DFT results

Compound	Symmetry	Theory	Result
KMn(SeO₄)₂	P1̄, no. 2	r2SCAN	stiffness coefficient c24 3.7 GPa; stiffness coefficient c25 3.3 GPa; stiffness coefficient c26 -16.6 GPa; stiffness coefficient c34 4.2 GPa; stiffness coefficient c35 5.6 GPa; stiffness coefficient c36 -6.1 GPa
Sr₂CuAu₆Al	C2/m, no. 12	r2SCAN	stiffness coefficient c44 29.8 GPa; stiffness coefficient c55 29.0 GPa; stiffness coefficient c66 31.4 GPa; stiffness coefficient c15 3.1 GPa; stiffness coefficient c25 -13.5 GPa; stiffness coefficient c35 1.4 GPa
FeTe₃O₇Cl	P2₁/c, no. 14	r2SCAN+U+rVV10	stiffness coefficient c44 30.3 GPa; stiffness coefficient c55 21.3 GPa; stiffness coefficient c66 20.3 GPa; stiffness coefficient c15 -0.1 GPa; stiffness coefficient c25 -2.6 GPa; stiffness coefficient c35 0.2 GPa
LaNiRhSi₂	P4/nmm, no. 129	r2SCAN	stiffness coefficient c11 258 GPa; stiffness coefficient c12 85.4 GPa; stiffness coefficient c13 94.2 GPa; stiffness coefficient c33 194 GPa; stiffness coefficient c44 99.4 GPa; stiffness coefficient c66 82.3 GPa